Calculated properties

When Rb2Ni3SnF12 (R-3m) is calculated with PBE+U, the magnetic moment per atom is 0.11 μB per atom.

When MnZn3 (Pm-3m) is calculated with SCAN (remark: not the ground state), the magnetic moment per atom is 0.78 μB per atom.

When 1T-SnSSe (under biaxial strain of -0.8% in the (0001) plane) is calculated with PBE+D3, the mean atomic volume is 24.5 A^3/atom.

We ran WC on MgCu2-type ZrFe2 and found that its calculated electronic band gap is 0.00 eV.